DFT results

## a-Ga-Zn-O (cation ratio Ga:Zn = 2:1), O atom (neighbours Ga at 1.80 Å (which has 4 O), Zn at 1.86 Å (3 O), Zn at 1.91 Å (4 O); 2.9 Å from the defect) at interstitial H (charge 0; as H on metal; nearest metals Zn at 1.7 Å, Zn at 2.8 Å, Ga at 3.2 Å, Ga at 3.3 Å and Ga at 3.4 Å)
HSE06 on r²SCAN geometries results
remark: a learned potential made the glass; this form is never the stable one in HSE06
isotropic ¹⁷O hyperfine coupling: -4.7 MHz
principal ¹⁷O hyperfine value (smallest in size): 2.9 MHz
principal ¹⁷O hyperfine value (middle in size): 3.5 MHz
principal ¹⁷O hyperfine value (largest in size): -20.6 MHz

## polar o-phase of HfO<sub>2</sub> (space group Pca2_1) doped with W at 12.5% of cation sites and charge-balanced by vacancies on 6.25% of cation sites, stress-free, one Hf<sub>26</sub>W<sub>4</sub>O<sub>64</sub> SQS, homogeneous ferroelectric reversal along the tetragonal-mediated path
HSE06 on r²SCAN+rVV10 geometries results
remark: not checked against measurements; the tetragonal structure is distorted
switching barrier: 93.9 meV per formula unit

## O<sub>2</sub> as a molecular interstitial in an amorphous oxide with cation composition Ga:Zn = 1:5
HISS results
remark: a learned potential made the glass; not checked against measurements, and a related check on crystals missed
standard deviation over sites beside voids of the effective correlation energy U: 0.29 eV

## methylated amorphous SiO2 (a model of SiOCH), with 2.8 Si-CH3 and 1.4 OH per nm², (1,3-cyclohexadiene)(p-cymene)ruthenium adsorbed on a full inhibitor layer of bis(dimethylamino)dimethylsilane (bound by SiMe2(NMe2)2 + H* → SiC4H12N* + C2H7N; 0.7 per nm²), 1.45 nm² cell, gas at 10 Pa
transition-state theory on HSE06-D3(BJ)//r²SCAN+rVV10 results
remark: not checked against measurements; one patch of a glass that a learned potential made; the slab may have a lower form; with estimated vibrations
log10 of the equilibrium fractional coverage by the intact molecule, ignoring reactions (250 °C): -6.9

## gas-phase dissociative ionization e⁻ + Si(iBu)F3 → SiF3 + iBu⁺ (rearranged) + 2 e⁻
ωB97M-V//ωB97X-D3(BJ) results
remark: not checked against measurements
thermochemical threshold energy at 0 K: 10.65 eV

## aqueous-phase, H<sub>2</sub>PO<sub>4</sub>⁻-mediated Si–N hydrolysis of the SiN_x cluster model Si(OH)<sub>3</sub>-N(SiH<sub>3</sub>)<sub>2</sub>, 3 additional explicit water molecules, 1 M etchant, associative mechanism
ωB97M-V/SMD//B3LYP-D4 results
remark: this method missed its lab check; ωB97M-V's Si-N barriers are far below those from measured etch rates
Gibbs energy barrier at 25 °C (largest rise from the reactants or any minimum reached first): 82.3 kJ/mol
log10 of the Eyring rate per bond in s⁻¹ (25 °C, 1 mol/L of etchant): -1.6
log10 of the second-order Eyring rate constant per bond in L mol⁻¹ s⁻¹ (25 °C, dilute limit): -1.6

## molybdenum (space group Im-3m, no. 229), free-standing (111) slab, 0.73 nm thick,, 8 atomic layers thick, top surface covered by an ordered nitrogen overlayer at 5.8 atoms nm⁻²
r2SCAN meta-GGA results
remark: this method missed its lab check on elements' work functions
work function (mean of the top and bottom faces): 4.01 eV

## gas-phase reaction SeH(SiH3) → SeH + SiH3
CCSD(T)//PBE0-D3(BJ) results
bond dissociation enthalpy at 298 K: 316.8 kJ/mol

## amorphous indium gallium zinc oxide with an atomic ratio of In:Ga:Zn = 1:1:4, O atom (bonded to 1 Ga and 2 Zn; 2.73 Å from the defect) at interstitial H (charge +1; as a hydroxyl; nearest metals Zn at 2.3 Å, Zn at 2.4 Å, Zn at 2.4 Å, Zn at 2.6 Å and Zn at 2.7 Å)
HSE06 on r²SCAN geometries results
remark: such values missed their lab check; a learned potential made the glass; includes a lasting rearrangement of the glass
quadrupole coupling C_Q of ¹⁷O: 4.44 MHz

## the gas-phase ligand exchange Al(CH3)2Cl + Si2H6 → AlH(CH3)Cl + CH3SiH2SiH3
ωB97X-D3(BJ) results
Al-H distance (new bond in the first product): 1.58 Å
Al-H Mayer bond order (new bond in the first product): 0.95
Hirshfeld charge on the Al in the first product: 0.55 e
Si-C distance (new bond in the second product): 1.88 Å
Si-C Mayer bond order (new bond in the second product): 1.11
Hirshfeld charge on the Si at the reaction site in the second product: 0.23 e

## planar fault with fault vector ≈ [0.35 -0.38 0.46] obtained by relaxing the 1/2[1 -1 1](2 3 1) APB in CsCl-type NiAl
LAK + Landauer transport results
remark: the same calculation in r2SCAN missed its lab check on pure metals' clean boundaries; it slid to another displacement vector as it relaxed
specific resistance: 0.255 fΩ m²
mean electron reflection probability: 21.0 %
Landauer conductance per area: 0.8223 ×10¹⁵ S/m²

## bare Cu(110), reaction SiMe3(NMe2) → C5H14NSi* + H* (by C-H scission; SiMe3(NMe2) = (dimethylamino)trimethylsilane), 1.08 nm² cell
RPBE//r²SCAN+rVV10 results
remark: not checked against measurements
reaction energy (from the separated reactants to the adsorbed products, with the surface annealed): 0.93 eV

## *Al(C<sub>2</sub>H<sub>5</sub>)<sub>3</sub>I + *ScI<sub>2</sub> → *Al(C<sub>2</sub>H<sub>5</sub>)<sub>2</sub>I + *Sc(C<sub>2</sub>H<sub>5</sub>)I<sub>2</sub> on the mixed Al/Sc-terminated Al<sub>3</sub>Sc(111) surface
r²SCAN+rVV10//rev-vdW-DF2 results
remark: this method puts whole depositions too far uphill; an adsorbate has partly split
reaction energy (each species adsorbed separately): -0.96 eV

## amorphous indium gallium zinc oxide with an atomic ratio of In:Ga:Zn = 4:2:3, O atom (bonded to 2 In and 2 Ga at 1.90 to 2.34 Å), no defects, quench #4
r²SCAN with semicore states results
remark: such values missed their lab check; a learned potential made the glass
quadrupole coupling C_Q of ¹⁷O: 3.46 MHz

## the gas-phase reaction ZrI4 + H2O → ZrI3(OH) + HI
PBE0-D3(BJ) results
remark: not checked against measurements
reaction enthalpy at 298 K: 10.3 kJ/mol
reaction entropy at 298 K and 1 bar: 25 J/(mol K)

## gaseous WF4Cl2, name: dichlorotetrafluorotungsten
ωB97M-V without VV10//ωB97X-D3(BJ) results
dipole moment: 0.00 D